## the gas-phase protolysis Rh(hfac)(CO)2 + HI → RhI(CO)2 + Hhfac, Hhfac: hexafluoroacetylacetone (enol), hfac: hexafluoroacetylacetonate
PW6B95-D3(BJ)//ωB97X-D3(BJ) results
remark: the same calculation in ωB97M-V missed its lab check on activation energies
298 K activation enthalpy for the singlet channel measured from the separated-reactant asymptote: 59.5 kJ mol⁻¹

## gas-phase Si2H6 activation by CoH(PF3)3 through oxidative addition to yield CoH(SiH3)2(PF3)3
PBE0-D3(BJ)//ωB97X-D3(BJ) results
remark: the same calculation in ωB97M-V missed its lab check on activation energies
298 K activation enthalpy for the singlet channel measured from the separated-reactant asymptote: -31.7 kJ mol⁻¹

## the gas-phase ligand exchange TiH(CH3)Cl2 + SiH4 → TiH2(CH3)Cl + SiH3Cl
r²SCAN-D4//ωB97X-D3(BJ) results
remark: not checked against measurements; the saddle lies below the separated products
298 K activation enthalpy for the singlet channel measured from the separated-reactant asymptote: 102.2 kJ mol⁻¹

## gas-phase addition reaction Rh[MeC(NMe)2](CO) + CH4 → RhH[MeC(NMe)2](CH3)(CO), Me-amd: N,N'-dimethylacetamidinate
PW6B95-D3(BJ)//ωB97X-D3(BJ) results
remark: the same calculation in ωB97M-V missed its lab check on activation energies
298 K activation enthalpy for the singlet channel measured from the separated-reactant asymptote: -3.0 kJ mol⁻¹

## the gas-phase ligand exchange Ga(C2H5)3 + SiCl(CH3)3 → Ga(C2H5)2Cl + Si(CH2CH3)(CH3)3
PBE0-D3(BJ)//ωB97X-D3(BJ) results
remark: not checked against measurements
298 K activation enthalpy for the singlet channel measured from the separated-reactant asymptote: 103.1 kJ mol⁻¹

## gas-phase ligand exchange between CoCl2 and SiH2I2 to form CoClI and SiH2ClI
r²SCAN-D4//ωB97X-D3(BJ) results
remark: not checked against measurements
enthalpy of activation at 298 K relative to the separated reactants on the quartet path: 6.2 kJ mol⁻¹

## gas-phase protolysis TaH3Cp2 + HBr → TaH2Cp2Br + H2
r²SCAN-D4//ωB97X-D3(BJ) results
remark: the same calculation in ωB97M-V missed its lab check on activation energies
298 K activation enthalpy for the singlet channel measured from the separated-reactant asymptote: 48.1 kJ mol⁻¹

## gas-phase addition W((CH3)3CN)2(N(CH3)2)2 + HCl → W((CH3)3CNH)((CH3)3CN)(N(CH3)2)2Cl
PW6B95-D3(BJ)//ωB97X-D3(BJ) results
remark: not checked against measurements
298 K activation enthalpy for the singlet channel measured from the separated-reactant asymptote: -34.1 kJ mol⁻¹